Computed values

- CaZnPN in P4/nmm, No. 129: MACE-MPA-0 (machine-learned potential) elastic constant C44 25.02 GPa, Poisson's ratio from the Hill-averaged bulk and shear moduli 0.332, polycrystalline P-wave velocity 5.364 km/s, transverse sound velocity v_t of the polycrystalline aggregate 2.690 km/s, θ_D from elastic constants 361.4 K
- scandium manganese silicide ScMn2Si2 in I4/mmm, No. 139: MACE-MPA-0 (machine-learned potential) elastic constant C44 77.17 GPa, Poisson's ratio from the Hill-averaged bulk and shear moduli 0.243